Simulation summary

[HSE06-D3(BJ)//r²SCAN+rVV10] OH-terminated amorphous Al2O3 (7.2 OH nm⁻²), inhibitor layer of butanoic acid (bound by nPrCOOH + OH* → C4H7O2* + H2O), cell footprint 1.11 nm² (remark: r2SCAN+rVV10 missed its lab check on layers' densities and losses; one patch of a glass that a learned potential made; the slab has a lower form): saturation density of molecules, until sites are exhausted or further molecules bind over 1.0 eV more weakly than the first = 4.5 molecules per nm²
[rev-vdW-DF2//r²SCAN+rVV10] OH-terminated amorphous HfO2 (6.7 OH nm⁻²), inhibitor layer of trichloro(propyl)silane (bound by Si(nPr)Cl3 + H* → SiC3H7Cl2* + HCl), cell footprint 1.19 nm² (remark: r2SCAN+rVV10 missed its lab check on layers' densities and losses; one patch of a glass that a learned potential made): saturation density of molecules, until sites are exhausted or further molecules bind over 0.8 eV more weakly than the first = 2.5 molecules per nm²
[ωB97M-V//r²SCAN+rVV10] OH-terminated amorphous SiO2 (4.1 OH nm⁻²), inhibitor layer of (3-aminopropyl)triethoxysilane (bound by APTES + H* → SiC7H18NO2* + C2H6O), cell footprint 1.45 nm² (remark: r2SCAN+rVV10 missed its lab check on layers' densities and losses; one patch of a glass that a learned potential made; the slab has a lower form): saturation density of molecules, until sites are exhausted or further molecules bind over 0.6 eV more weakly than the first = 1.4 molecules per nm²
[rev-vdW-DF2//r²SCAN+rVV10] clean Ru(0001), inhibitor layer of methanesulfonic acid (bound by MeSO3H → CH3SO3* + ½ H2), cell footprint 1.57 nm² (remark: r2SCAN+rVV10 missed its lab check on layers' densities and losses): saturation density of molecules, until sites are exhausted or further molecules bind over 1.4 eV more weakly than the first = 5.7 molecules per nm²
[optB88-vdW//r²SCAN+rVV10] clean W(110), inhibitor layer of methanethiol (bound by MeSH → CH3S* + ½ H2), cell footprint 1.48 nm² (remark: r2SCAN+rVV10 missed its lab check on layers' densities and losses; its electronic state is in doubt): saturation density of molecules, until sites are exhausted or further molecules bind over 2.0 eV more weakly than the first = 8.1 molecules per nm²
[RPBE//r²SCAN+rVV10] clean Cu(111), inhibitor layer of butanethiol (bound by BuSH → C4H9S* + ½ H2), cell footprint 1.48 nm² (remark: r2SCAN+rVV10 missed its lab check on layers' densities and losses): saturation density of molecules, until sites are exhausted or further molecules bind over 1.1 eV more weakly than the first = 6.1 molecules per nm²